Computed values

We ran DFT-r2SCAN on Ga vacancy point defect near the junction of GaN(0001) and Al$_{0.25}$Ga$_{0.75}$N lattice-coherent with it in the plane (1.0-Å depth in Al$_{0.25}$Ga$_{0.75}$N relative to interface 2, where Al$_{0.25}$Ga$_{0.75}$N meets the (000$\bar{1}$) N-face of GaN, 4 bonds to N) (remark: one site in one model; one charge is only metastable; a broken-symmetry spin state; the same calculation in HSE06 missed its lab check) and found that its transition level above valence band of GaN (+1/0) is -0.01 eV.

We ran optB88-vdW//rev-vdW-DF2 on the reaction HCl* + O* → OH* + Cl* on Si-terminated ZrSi2(021) (axes c < a < b) (remark: not checked against measurements) and found that its reaction energy (each species adsorbed separately) is -1.30 eV.